First-principles data

Within PBEsol, the band of the umbrella of CH3 bonded to Si (one mode per cell) at the reacting site after the step O-H* + SiMe2(NMe2)2 → O-SiMe(NMe2)2* + CH4 on α-cristobalite SiO<sub>2</sub>(101) slab bearing 4.9 single silanols (≡Si-OH) per square nanometer of surface (slab model with a cell area of 1.6 nm²) (remark: such values missed their lab check in r2SCAN+rVV10; the product may have lower forms) is found to have a vibrational frequency in the harmonic approximation of 1223 cm^-1.